At the GGA-PBEsol level, CdSiF6 (space group R-3) (remark: doubtful) shows a hole eff. mass (directional harmonic avg.) of 2.781 m_0. According to r²SCAN, PbHg2ZnS4 (space group I-42m) has a hole eff. mass (directional harmonic avg.) of 0.715 m_0. At the optB86b-vdW level, GaAl5PAs5 (space group P3m1) shows a hole eff. mass (directional harmonic avg.) of 0.257 m_0. At the TM level, ScTiNO2 (space group I212121) shows a hole eff. mass (directional harmonic avg.) of 0.899 m_0. According to optB86b-vdW, Sr2CrO2Cl2 (space group I4/mmm) (remark: not the ground state) has a hole eff. mass (directional harmonic avg.) of 2.122 m_0 and a maximum local spin moment of 3.451 Bohr magnetons. According to BLYP, Sr2H3Br (space group P-3m1) has a hole eff. mass (directional harmonic avg.) of 0.387 m_0, a Voigt–Reuss–Hill shear modulus of 17.27 GPa, a VRH-averaged elastic modulus E of 43.85 GPa, a second-order elastic constant C11 of 59.69 GPa and a second-order elastic constant C12 of 28.15 GPa. At the GGA-PBEsol level, RbCdIrI4Cl2 (space group C2) (remark: doubtful) shows a hole eff. mass (directional harmonic avg.) of 1.605 m_0. According to r²SCAN, Cs2ZnI3Cl (space group Immm) has a hole eff. mass (directional harmonic avg.) of 4.131 m_0. At the MN15-L level, Mg2HfTiN4 (space group P2/m) shows a hole eff. mass (directional harmonic avg.) of 0.440 m_0. At the HSE06 level, Zn4Te3Se (space group Cm) shows a hole eff. mass (directional harmonic avg.) of 0.372 m_0, a Voigt–Reuss–Hill shear modulus of 9.59 GPa, a VRH-averaged elastic modulus E of 26.14 GPa, a max. Γ phonon freq. (computed cell) of 228.9 1/cm, a formation energy referenced to the I4/m phases of ZnSe and ZnTe of 11.89 meV per atom and a Voigt-Reuss-Hill Poisson ratio ν_VRH of 0.363. According to TM, RbCdIrBrCl5 (space group P1) (remark: doubtful) has a hole eff. mass (directional harmonic avg.) of 2.614 m_0. At the r²SCAN level, GaWO4F (space group P4/nmm) shows a hole eff. mass (directional harmonic avg.) of 2.199 m_0 and a max. Γ phonon freq. (computed cell) of 1035 1/cm. At the rev-vdW-DF2 level, Cs2Ag2HfSe2S2 (space group C2) (remark: doubtful) shows a hole eff. mass (directional harmonic avg.) of 0.892 m_0. According to r²SCAN, MgCd2ZnS4 (space group P-42m) has a hole eff. mass (directional harmonic avg.) of 0.472 m_0. At the GGA-PBEsol level, Cs2SrZn2SeS3 (space group Cm) shows a hole eff. mass (directional harmonic avg.) of 0.730 m_0, a Voigt–Reuss–Hill shear modulus of 16.84 GPa, a VRH-averaged elastic modulus E of 42.05 GPa, a max. Γ phonon freq. (computed cell) of 313.3 1/cm, a formation energy referenced to the C2/m phases of Cs2SrZn2Se4 and Cs2SrZn2S4 of -1.507 meV per atom and a Voigt-Reuss-Hill Poisson ratio ν_VRH of 0.248. At the TASK level, In2Ga4AlP7 (space group Imm2) shows a hole eff. mass (directional harmonic avg.) of 0.327 m_0. According to LDA, Hg3PbS3Te (space group Pmn21) has a hole eff. mass (directional harmonic avg.) of 0.494 m_0. According to mBEEF, HfZrTiS6 (space group Cm) has a hole eff. mass (directional harmonic avg.) of 0.781 m_0. At the r2SCAN-L level, Cs2Ag2Cd2Te3Se (space group C2) (remark: doubtful) shows a hole eff. mass (directional harmonic avg.) of 0.537 m_0. According to r²SCAN, SrRhO6I (space group P312) has a hole eff. mass (directional harmonic avg.) of 3.547 m_0. At the mBEEF level, Sr2ZrPdO6 (space group Fm-3m) (remark: doubtful) shows a hole eff. mass (directional harmonic avg.) of 2.298 m_0. According to SCAN, Cs3Rb5S4 (space group Pm) (remark: doubtful) has a hole eff. mass (directional harmonic avg.) of 2.161 m_0. At the rMS-RPBEl level, MgSb2 (space group I4122) shows a hole eff. mass (directional harmonic avg.) of 0.206 m_0. According to GGA-PBEsol, In5AlAs3P3 (space group P3m1) (remark: doubtful: the gap is so narrow that the bands may be inverted) has a hole eff. mass (directional harmonic avg.) of 0.061 m_0.